First-principles data

Crystal & Case & Theory & Remark & Displacement field D in the middle of the film [μC/cm²] \\
\hline
a shorted capacitor of tetragonal (P4mm) BaTiO3 (001) between TiN(001) electrodes & 16 cation planes thick, ending in TiO2 below and BaO above, rock-salt TiN strained to fit the film, abrupt single-domain model, polarized away from the top interface & r2SCAN+rVV10 & not checked against measurements; the electrode is strained by up to 6.1%; carriers spilled into the film in r2SCAN+rVV10, so barriers and fields reflect a pinned band edge, not the interface; rough, as the potential in the film isn't linear & 34.7 \\
short-circuited Ag/KNbO3/Ag heterostructure (tetragonal P4mm film, all layers (001)-oriented) & 16 cation planes thick, ending in NbO2 below and KO above, fcc Ag strained to fit the film, abrupt single-domain model, polarized toward the top interface & r2SCAN+rVV10 & not checked against measurements; sensitive to the k-mesh; carriers spilled into the film in r2SCAN+rVV10, so barriers and fields reflect a pinned band edge, not the interface & 47.6 \\
a shorted capacitor of wurtzite GaN (0001) between N-ended TiN(111) electrodes & 8 cation planes thick, rock-salt TiN strained to fit the film, abrupt single-domain model & r2SCAN+rVV10 & not checked against measurements; the electrode is strained by up to 6.6%; an electrode reconstructed; sensitive to the k-mesh & 133.2 \\
TaN/ZnO/TaN stack in short circuit ((0001)-oriented wurtzite film, Ta-terminated (111) electrodes) & single-domain film of 8 cation layers, rocksalt TaN strained to the film lattice & r2SCAN+rVV10 & not checked against measurements; an interface reacted; sensitive to the k-mesh; carriers spilled into the film in r2SCAN+rVV10, so barriers and fields reflect a pinned band edge, not the interface & 85.0 \\
short-circuited capacitor of tetragonal P4mm KNbO3(001) with TiC(001) electrodes & 17 cation planes thick, ending in NbO2, rock-salt TiC strained to fit the film, abrupt single-domain model & r2SCAN+rVV10 & not checked against measurements; the electrode is strained by up to 8.1%; sensitive to the k-mesh; carriers spilled into the film in r2SCAN+rVV10, so barriers and fields reflect a pinned band edge, not the interface & 29.9 \\
a shorted capacitor of tetragonal (P4mm) PbTiO3 (001) between TiN(001) electrodes & 16 cation planes thick, ending in TiO2 below and PbO above, rock-salt TiN strained to fit the film, abrupt single-domain model, polarized away from the top interface & r2SCAN+rVV10 & not checked against measurements; the electrode is strained by up to 8.1%; sensitive to the k-mesh; carriers spilled into the film in r2SCAN+rVV10, so barriers and fields reflect a pinned band edge, not the interface & 84.1 \\
(001)-oriented SrRuO3/P4mm-PbTiO3/SrRuO3 heterostructure with SrO-terminated electrodes under short-circuit boundary conditions & 17 cation planes thick, ending in TiO2, cubic perovskite SrRuO3 strained to fit the film, abrupt single-domain model, with Zr in place of all the outermost cations at its top interface, polarized toward the top interface & r2SCAN+rVV10 & not checked against measurements; sensitive to spin; a band edge is near the Fermi level in r2SCAN+rVV10, so carriers may spill into the film & 60.4 \\
(001)-oriented LaNiO3/P4mm-BaTiO3/LaNiO3 heterostructure with NiO2-terminated electrodes under short-circuit boundary conditions & 17 cation layers, BaO-terminated, cubic perovskite LaNiO3 strained to match the film, abrupt interfaces, single domain & r2SCAN+rVV10 & not checked against measurements; sensitive to spin; a band edge is near the Fermi level in r2SCAN+rVV10, so carriers may spill into the film & 21.9 \\
(001)-oriented SrRuO3/P4mm-KNbO3/SrRuO3 heterostructure with RuO2-terminated electrodes under short-circuit boundary conditions & 17 cation layers, KO-terminated, cubic perovskite SrRuO3 strained to match the film, abrupt interfaces, single domain & r2SCAN+rVV10 & not checked against measurements; sensitive to spin & 25.3 \\
a shorted capacitor of tetragonal (P4mm) KNbO3 (001) between VN(001) electrodes & 17 cation planes thick, ending in NbO2, rock-salt VN strained to fit the film, abrupt single-domain model & r2SCAN+rVV10 & not checked against measurements; sensitive to the k-mesh; carriers spilled into the film in r2SCAN+rVV10, so barriers and fields reflect a pinned band edge, not the interface & 35.3 \\
short-circuited Ag/BaTiO3/Ag heterostructure (tetragonal P4mm film, all layers (001)-oriented) & 17 cation planes thick, ending in TiO2, fcc Ag strained to fit the film, abrupt single-domain model & r2SCAN+rVV10 & not checked against measurements; sensitive to the k-mesh; sensitive to spin; carriers spilled into the film in r2SCAN+rVV10, so barriers and fields reflect a pinned band edge, not the interface & 20.2 \\
(001)-oriented SrRuO3/P4mm-BaTiO3/SrRuO3 heterostructure with RuO2-terminated electrodes under short-circuit boundary conditions & 17 cation planes thick, ending in BaO, cubic perovskite SrRuO3 strained to fit the film, abrupt single-domain model, with Sr in place of all the outermost cations at its top interface, polarized away from the top interface & r2SCAN+rVV10 & not checked against measurements; sensitive to spin & 18.8 \\